formula	symmetry	case	theory	result
full-Heusler Fe2TaGa	-	non-spin-polarized	r²SCAN	density 11.95 g/cm³; cohesive energy 5.18 eV/atom
Ga3AsP2	P63mc, #186	-	r²SCAN	volume 21 Å³ per atom
K2AgGaAs2	Ibam, #72	-	r2SCAN+rVV10	density 4.50 g/cm³; energy above competing phases 33 meV/atom; cohesive energy 2.85 eV/atom
NaScTi15O32	Pmm2, #25	-	B3LYP	formation energy -3.3 eV per atom